[LAK with a full core hole on r²SCAN geometries] amorphous InGaZnO4 (cooled at 270 K/ps), O atom (neighbours Ga at 1.85 Å (which has 4 O), Ga at 1.96 Å (4 O), Zn at 2.00 Å (4 O); 2.29 Å from the defect) at an O vacancy (charge +2; the missing O was bonded to 1 In, 1 Ga and 1 Zn; nearest metals In at 1.9 Å, Zn at 2.0 Å, Ga at 2.5 Å, Ga at 3.1 Å and Ga at 3.3 Å) (remark: such values missed their lab check; a learned potential made the glass): ΔE_onset (O K-edge XAS, relative to the same atom without the defect) = 0.02 eV, shift of the intensity-weighted mean energy of the O K-edge absorption vs. the same atom with the defect absent = -0.08 eV